Simulation summary

Nb3Ni2 in I4/mmm, (110) surface, 6.8 Å film | GGA-PBEsol | density of states within about 0.2 eV of the Fermi level 1.217 states/eV per atom
SrS$_{2}$O$_{6}$ in R3, sheet, 3-layer-thick film | HSE06+D3 | mean distance to the nearest neighbour 1.562 Å | height between the outermost atoms 14.37 Å | mean spacing of the layers 5.762 Å
RuTi$_{3}$Zr$_{2}$N$_{6}$(010) surface in C2/m, thickness t = 4.6 Å | r2SCAN meta-GGA | surface energy 2.7 J/m2
As$_{2}$Te$_{3}$, sheet | DFT-LDA | electron affinity 4.5 eV